{"formula": "hcp Ru (10-10)", "sg": "#194", "case": "14.1 Å thick film", "xc": "EAM (force field)", "γ_surf [J/m^2]": 2.9}
{"formula": "SrAg2", "sg": "Imma", "case": "(110) surface, 10.1 Å film", "xc": "GGA-PBEsol", "electronic density of states near the Fermi level (within about 0.2 eV) [states/eV per atom]": 0.458}
{"formula": "orthorhombic SnSi3CGe3", "sg": "#38", "xc": "MACE-MPA-0 (machine-learned potential)", "mean atomic volume [A^3/atom]": 20}
{"formula": "α-Cr (110)", "case": "10.1 Å thick film", "xc": "RPBE", "remark": "doubtful: it includes the strain energy of another functional's geometry", "γ_surf [J/m^2]": 3.0, "experiment": "Cr (Im-3m): mean surface energy 2.3 J/m² (solid at melting point)"}
{"formula": "orthorhombic Hg2SiO4", "sg": "#70", "case": "2D form, thickness 1 layer", "xc": "DFT-LDA", "E_vac − E_CBM [eV]": 4.0}
{"formula": "monoclinic TeSe (100)", "sg": "#5", "case": "11.0 Å thick film", "xc": "GGA-PBE", "computed energy band gap [eV]": 0.7, "experiment": "bulk Se0.5Te0.5 (alloy, P3121): optical gap 0.75 eV (approximate, nominal composition, optical absorption)"}
{"formula": "Mo2SSe3", "sg": "P3m1", "case": "neutral S-on-Se antisite (site 1 of 3), 24-atom cell, from the pure elements", "xc": "PBE+D3(BJ)", "formation energy [eV]": -0.5}
{"formula": "monoclinic ordered In0.5Ga0.5N (010)", "sg": "#8", "case": "6.7 Å thick film", "xc": "GGA-PBEsol", "γ_surf [J/m^2]": 1.5}
{"formula": "Cu3Se2", "sg": "P-421m", "case": "(100) surface, 6.2 Å film", "xc": "GGA-PBEsol", "γ_surf [J/m^2]": 1.2}
{"formula": "In3GaSe4", "sg": "P3m1", "case": "S substituting for Se (site 3 of 4), 1 in 16", "xc": "PBE+D3(BJ)", "computed largest gap near E_F [eV]": 0.348, "computed gap between the highest occupied and lowest unoccupied levels [eV]": 0.348}
{"formula": "orthorhombic HfSiO4", "sg": "#69", "xc": "r²SCAN", "computed energy band gap [eV]": 4.8, "experiment": "HfSiO4 (amorphous): band gap 6.0 eV"}
{"formula": "B1 SiC (001)", "case": "8.1 Å thick film", "xc": "PBE+D3", "electronic density of states near the Fermi level (within about 0.2 eV) [states/eV per atom]": 0.304}
{"formula": "Ta2VC3", "sg": "I4/mmm", "xc": "DFT-LDA", "electronic density of states near the Fermi level (within about 0.2 eV) [states/eV per atom]": 0.405}
{"formula": "hexagonal Nb3Te4", "sg": "#176", "xc": "optB88-vdW", "remark": "doubtful: it includes the strain energy of another functional's geometry", "ΔE_f [eV atom⁻¹]": -0.4}
{"formula": "cotunnite-type CaH2", "sg": "Pnma", "case": "(100) surface, 14.8 Å film", "xc": "HSE06@PBE", "computed energy band gap [eV]": 4.3}
{"formula": "rutile SnO2", "sg": "#136", "case": "neutral missing Sn atom (VSn), 24-atom host supercell, O-rich regime", "xc": "GGA-PBE", "remark": "doubtful: it includes the strain energy of another functional's geometry", "formation energy [eV]": 7.0}
{"formula": "AuSn", "case": "(10-10)-oriented slab, around 12 Å in thickness", "xc": "GGA-PBE", "a [Å]": 4.414, "b-axis lattice constant [Å]": 5.660, "mean nearest-neighbour (NN) spacing [Å]": 2.842, "thickness between the outermost atoms [Å]": 9.745}
{"formula": "rhombohedral Cd3GeS4", "sg": "#160", "xc": "MACE-MPA-0 (machine-learned potential)", "elastic constant C44 [GPa]": 18.31, "max. Γ phonon freq. (computed cell) [cm-1]": 236.1, "mixing energy relative to GeS and CdS in the R3m structure [meV atom⁻¹]": -7.234, "ν_VRH": 0.335, "aggregate compressional wave velocity V_P [km s⁻¹]": 3.900, "polycrystalline transverse sound velocity [km s⁻¹]": 1.942}
{"formula": "monoclinic ordered MnSi0.5Ge0.5", "sg": "#4", "xc": "GGA-PBE", "a [Å]": 4.610, "b-axis lattice constant [Å]": 4.608, "cell length c [Å]": 4.614, "crystal density [g/cm³]": 7.138, "mean nearest-neighbour (NN) spacing [Å]": 2.328, "β angle of the conventional unit cell [deg]": 90.77}
{"formula": "rhombohedral Co2Ni3Cu2", "sg": "#160", "xc": "EAM (force field)", "wavenumber of the lowest-lying optical phonon at the Brillouin zone centre (negative if imaginary) [cm-1]": 56.20}
{"formula": "rhombohedral ZnGeN2 (11-20)", "sg": "#160", "case": "8.1 Å thick film", "xc": "GGA-PBE", "mean nearest-neighbour (NN) spacing [Å]": 1.865, "slab thickness between the outermost nuclei [Å]": 7.011, "minimum distance between any two atoms [Å]": 1.754}
{"formula": "Ti2STeSe2", "case": "sheet", "xc": "GGA-PBEsol", "WF [eV]": 5.2}
{"formula": "tetragonal BaHfZn2", "sg": "#123", "xc": "GGA-PBE", "electronic density of states near the Fermi level (within about 0.2 eV) [states/eV per atom]": 0.658, "avg. Fermi velocity v_F [10⁵ m/s]": 4.017}
{"formula": "rock-salt TiN", "case": "N-site F (FN), substitution level 1/16", "xc": "GGA-PBEsol", "energy of substitution [eV]": -0.2}
{"formula": "GaS", "case": "neutral antisite S on the Ga sublattice (SGa) in a sheet, 36 atoms per supercell", "xc": "GGA-PBE", "remark": "doubtful", "net μ_spin per cell [Bohr magnetons]": 1}
{"formula": "B20 NiSi", "case": "Ni-site Au (AuNi), 12.5% Au doping", "xc": "GGA-PBEsol", "a [Å]": 4.560, "avg. dopant–NN distance (7 neighbors) [Å]": 2.604, "volume change per atom [%]": 6.164}
{"formula": "trigonal ZrSiC2 (11-20)", "sg": "#156", "case": "4.9 Å thick film", "xc": "GGA-PBE", "WF [eV]": 3.5}
{"formula": "orthorhombic GaAl2Bi3 (010)", "sg": "#44", "case": "20.2 Å thick film", "xc": "GGA-PBEsol", "γ_surf [J/m^2]": 0.5}
{"formula": "triclinic Mg2Zn2Si4P5N3", "sg": "#1", "xc": "GGA-PBE", "ΔE_f [eV atom⁻¹]": -0.5}
{"formula": "rock-salt SrO (001)", "case": "7.8 Å thick film", "xc": "GGA-PBEsol", "E_vac − E_CBM [eV]": 1.2, "experiment": "SrO (Fm-3m): electron affinity 1 eV"}
{"formula": "rhombohedral Na4BiSb3Se8", "sg": "#166", "xc": "PBE+rVV10L", "remark": "doubtful: it includes the strain energy of another functional's geometry", "mixing energy relative to NaBiSe2 and NaSbSe2 in the Fd-3m structure [meV atom⁻¹]": 0.825}
{"formula": "rhombohedral ordered Hf0.5Zr0.5C (10-10)", "sg": "#166", "case": "5.7 Å thick film", "xc": "GGA-PBEsol", "mean nearest-neighbour (NN) spacing [Å]": 2.133, "slab thickness between the outermost nuclei [Å]": 4.377, "minimum distance between any two atoms [Å]": 2.118}